Calculated properties

- ThCr2Si2-type BaRu2As2 (I4/mmm): PET-OMat-S (machine-learned potential) E<sub>form</sub> -0.7 eV per atom
- ScCl<sub>3</sub>, atomically thin sheet: DFT-PBE E<sub>form</sub> -2.2 eV per atom